Computed values

[r2SCAN+rVV10] clean W(110), reaction Mo(PhEt)2 → C16H19Mo* + H* (by C-H scission; Mo(PhEt)2 = bis(ethylbenzene)molybdenum) at a full inhibitor layer of 3-hexyne (bound by hexyne → C6H9* + ½ H2; 3.4 per nm²), less one molecule per cell,, 1.48 nm² surface unit cell: qB(reacting W, TS) from Bader charge analysis = 0.17 e, qB(reacting C, TS) from Bader charge analysis = -0.29 e, qB(reacting H, TS) from Bader charge analysis = -0.22 e